Calculated properties

[DFT-r2SCAN] cubic germanium (Fd-3m, No. 227), Au_Ge at a Lomer edge dislocation, Burgers vector 1/2⟨110⟩, line along ⟨110⟩, glide plane (001), core structure: 5/7 ring, one defect per 16.1 Å of line (remark: the crystal between the cell's cores is strongly sheared): d_min(Au–X) in bulk, X = any neighboring atom, charge state +1 = 2.46 angstrom, Löwdin atomic charge on Au in the bulk (q = +1) = 0.70 e